DFT results

Calculations on Ga2 Mn1 O6 Sr2 [No. 166] (under 5 GPa pressure) with TASK yield a mean density of states in a window of roughly ±0.4 eV centred on EF of 0.082 states/eV per atom, a DOS spin polarization near EF of 84.82 % and a max. atomic spin moment ms of 3.276 μB.
Calculations on KLa2MnO5 [Immm] (spins up-up-down) with AM05 yield a mean density of states in a window of roughly ±0.4 eV centred on EF of 0.233 states/eV per atom, a DOS spin polarization near EF of 12.08 %, a max. atomic spin moment ms of 3.595 μB and an energy relative to the solution from a ferromagnetic initial guess of 75.00 meV per Mn atom.